First-principles data

Task: estimate the HSE06 hybrid DFT result for VW₄Se₁₀ (R3m).
Answer: calculated band-gap energy 0.1 eV

Q: What does r2SCAN+rVV10 give for C₂₀H₂₂CuO₄ (P1̄)?
A: The 2p orbital population per O atom (occupied states) is 4.7 and the barycentre of the filled part of the O 2p band referenced to the valence band edge E_v is -4.18 eV.

Q: What does r2SCAN meta-GGA give for NbV₂Ru₃ (P4/mmm) (remark: metallic, and in good metals electrons carry most of the heat)?
A: The bulk-to-shear modulus ratio is 2.61, the longitudinal speed of sound is 6.27 km s⁻¹, the shear-wave speed c_s is 3.16 km s⁻¹, the Debye sound velocity v_D is 3.54 km s⁻¹, the Θ_D is 435 K and the theoretical minimum κ_L is 1.2 W/m·K.

Task: estimate the r2SCAN+U+rVV10 result for MnHClF₂ (P2₁/m).
Answer: m_e* (13° from c*) 0.45 m_e, conduction-band effective mass at 13° from the a axis 0.54 m_e and electron m* (∥ b) 0.55 m_e

Task: estimate the r2SCAN+U result for K3WF7 (Cm).
Answer: magnetic moment 0.2 μB/atom

Task: estimate the HSE06 hybrid DFT result for Tl6SCl4 (P4/mnc).
Answer: calculated band-gap energy 2.1 eV

Q: What does r2SCAN+U give for Cs2LiUCl6 (Fm-3m)?
A: The electron effective mass m* is 2.90 m_e.

Q: What does r2SCAN meta-GGA give for Rb₂BiNpO₆ (Fm3̄m)?
A: The V_zz at the Rb nucleus is 0.00 ×10²¹ V/m², the V_zz at the Bi nucleus is 0.00 ×10²¹ V/m², the V_zz at the Np nucleus is 0.00 ×10²¹ V/m², the V_zz at the O nucleus is 6.28 ×10²¹ V/m², the O quadrupolar asymmetry parameter η_Q is 0.00 and the absolute value of eQV_zz/h at the oxygen nucleus is 3.89 MHz.

Q: What does r2SCAN meta-GGA give for Ba₃LaSn₂O₉ (P3̄m1)?
A: The average net Bader charge per Ba atom is 1.60 e, the average net Bader charge per La atom is 2.08 e, the average net Bader charge per Sn atom is 2.55 e and the average net Bader charge per O atom is -1.33 e.

Q: What does r2SCAN+U give for SrVMoO₆ (P1)?
A: The bulk-to-shear modulus ratio is 2.27, the longitudinal speed of sound is 5.82 km s⁻¹, the shear-wave speed c_s is 3.07 km s⁻¹, the Debye sound velocity v_D is 3.43 km s⁻¹, the Θ_D is 428 K and the theoretical minimum κ_L is 1.2 W/m·K.

Q: What does r2SCAN meta-GGA give for MgCrB₄ (Immm)?
A: The ΔE_f is -0.3 eV atom⁻¹.

Task: estimate the r2SCAN+rVV10 result for tantalum diselenide (R3̄m).
Answer: reflectivity for light of wavelength 450 nm 21 %, reflectivity for light of wavelength 550 nm 35 %, reflectivity for light of wavelength 633 nm 50 % and reflectivity for light of wavelength 650 nm 51 %

Q: What does r2SCAN meta-GGA give for Fe4Ni2GeSi (P-4m2)?
A: The volume dependence of the magnetic moment, ∂ln m/∂ln V is 0.60 and the bulk modulus (K) is 197 GPa.

Q: What does r2SCAN meta-GGA give for lithium hexafluoroaurate (R3̄)?
A: The 5d orbital population per Au atom (occupied states) is 7.9, the barycentre of the filled part of the Au 5d band referenced to the valence band edge E_v is -5.11 eV, the 2p orbital population per F atom (occupied states) is 5.5 and the barycentre of the filled part of the F 2p band referenced to the valence band edge E_v is -2.18 eV.

Task: estimate the r2SCAN+rVV10 result for tellurium dibromide (P1).
Answer: m_e* at 9° from the (100) plane normal 0.54 m_e, electron m* at 16° relative to the c axis 1.3 m_e and effective electron mass at 19° to the b* axis 1.5 m_e

Q: What does r2SCAN meta-GGA give for Y₂HfRh₅B₂ (P4/mbm)?
A: The 400–700 nm absorption cross section per volume of a sphere in water in the small-particle limit is 15 μm²/μm³ and the 700–1350 nm absorption cross section per volume of a sphere in water in the small-particle limit is 6.1 μm²/μm³.

Q: What does r2SCAN meta-GGA give for VMo₃Rh₆ (P2₁/m)?
A: The distance between the nearest vanadium and molybdenum atoms is 2.63 angstrom, the distance between the nearest vanadium and rhodium atoms is 2.64 angstrom, the distance between the nearest molybdenum and rhodium atoms is 2.66 angstrom and the NN Rh–Rh separation is 2.66 angstrom.

Q: What does r2SCAN meta-GGA give for Sr₂Pt₃Al₉ (C2/c)?
A: The ΔE_f is -0.8 eV atom⁻¹.

Q: What does r2SCAN shifted to the HSE06 gap give for MgHf(SO₄)₃ (R3c)?
A: The optical absorption edge at 1 μm⁻¹ (direct transitions only) is 6.83 eV, the calculated absorption onset relative to the band gap is 0.10 eV, the optical absorption edge at 10 μm⁻¹ (direct transitions only) is 7.06 eV, the α_dir(589 nm) is 0.00 per μm and the η_max of an ideal 0.5 μm thick solar cell (direct transitions only) is 0.0 %.

Task: estimate the r2SCAN meta-GGA result for Y₂ZrIn (P4/mmm).
Answer: interband part of Im ε(ω) at a photon energy of 0.5 eV 61, interband part of Im ε(ω) at a photon energy of 0.75 eV 37, interband part of Im ε(ω) at a photon energy of 1 eV 29, interband part of Im ε(ω) at a photon energy of 1.25 eV 31, interband part of Im ε(ω) at a photon energy of 1.5 eV 30 and interband part of Im ε(ω) at a photon energy of 2 eV 18

Q: What does r2SCAN meta-GGA give for the 193Ir Mössbauer effect in MoRh₂Ir (Cmcm)?
A: The δ_IS (Ir, rel. to Ir metal) is 0.96 mm/s.

Q: What does r2SCAN meta-GGA give for NaNpTe₂O₈ (P1̄)?
A: The 5p orbital population per Te atom (occupied states) is 1.8, the barycentre of the filled part of the Te 5p band referenced to the valence band edge E_v is -4.26 eV, the 2p orbital population per O atom (occupied states) is 4.7 and the barycentre of the filled part of the O 2p band referenced to the valence band edge E_v is -2.76 eV.

Task: estimate the r2SCAN meta-GGA result for Co3InGe2 (P6/mmm).
Answer: interband part of Im ε(ω) at a photon energy of 3 eV 10 and interband part of Im ε(ω) at a photon energy of 5 eV 14

Task: estimate the r2SCAN meta-GGA result for NbRu (P4/mmm).
Answer: bulk modulus B_0 249 GPa